Computed values

When alpha-MoB₂ is calculated with DFT (r2SCAN), the density ρ is 7.45 g/cm3, the decomposition energy ΔE_d (compound minus competing phases) is 178 meV/atom, the cohesive energy (E_coh) is 6.28 eV/atom and the electronic DOS g(E_F) is 0.49 per eV per atom. In the lab, it shows a density of 7780 kg/m³, or 7.78 g/cm³ (AlB2 type) and a cohesive energy of 6.55 eV per atom (hexagonal, atomization energy from thermochemical data at 298 K). When YZn₄Al₄P₈ (space group P3̄m1, no. 164) is calculated with r2SCAN, quasi-harmonic to first order, the c-axis CTE at room temperature (r2SCAN) is 10.2 ×10⁻⁶ K⁻¹.